r²SCAN run on LaPd2Al4Si in P4/nmm, neutral missing silicon atom, supercell size: 32 atoms finished: density of states within about 0.4 eV of the Fermi level = 0.360 states/eV per atom